initially bare amorphous HfO2, after adsorbing 2.5 HCl per nm², 1.20 nm² cell / HSE06//r2SCAN+rVV10 (remark: a rebuilt layer, which a real surface needn't reach; one patch of a glass that a learned potential made) / surface-modification-induced change in vacuum level relative to the electrostatic potential at the slab center -0.05 eV